First-principles data

| formula | space group | system | functional | result |
|---|---|---|---|---|
| SrPt4ZnSb | P-1 | neutral Pt vacancy (site 3 of 4), 42-atom cell, from the pure elements | GGA-PBEsol | energy of formation 2.1 eV |
| CsSrCO3F | Amm2, No. 38 | Na atom occupying a Sr lattice site (Na_Sr), substitution level 1/4 | WC | total spin moment m_s of the cell 0.999 Bohr magnetons; maximum local spin moment 0.116 Bohr magnetons |
| SrAu2SnS4 | I222 | (100) surface, 6.5 Å film | r²SCAN | CBM depth below vacuum 3.5 eV |
| BiSbTe3 | Pmn2_1, No. 31 | nanosheet, thickness 1 layer | TM | CBM effective mass 0.12 m₀ |
| Ta2Nb | I4/mmm, No. 139 | (100) slab, 6.6 Å thick | vdW-DF-cx | calculated band gap 0.0 eV |
| CdF2 (cadmium fluoride) | P4_2/mnm, No. 136 | Zn atom occupying a Cd lattice site (Zn_Cd), substitution level 1/8 | r²SCAN | unit cell dimension a 5.057 Å; lattice parameter c 3.461 Å; mean dopant–neighbour distance over the 6 closest atoms 2.059 Å; lattice volume change on a per-atom basis -3.303 % |
| Zr8In2C3N3 | P-3m1, No. 164 | neutral In vacancy (V_In), 48-atom simulation cell, with respect to the elemental phases | r2SCAN+D3(BJ) | energy of formation 3.3 eV |
| PtPd2Cu | Cmcm, No. 63 | - | r2SCAN+rVV10 | density of states within about 0.2 eV of the Fermi energy 1.446 states/eV per atom |
| SnIn2GeP4 | Fmm2, No. 42 | - | HISS | density of states within about 0.4 eV of the Fermi energy 0.067 states/eV per atom |
| Na2Nb2Se3S | P3m1, No. 156 | (11-20) slab, 5.2 Å thick | r²SCAN | ionization potential (IP) 4.3 eV |
| Ni6Zn2Ge | P-62m, No. 189 | (10-10) slab, 11.7 Å thick | r2SCAN+rVV10 | γ_surf 2.2 J/m2 |
| NbMoN2 | P6_3/mmc, No. 194 | (11-20) slab, 5.8 Å thick | GGA-PBEsol | workfunction 3.8 eV |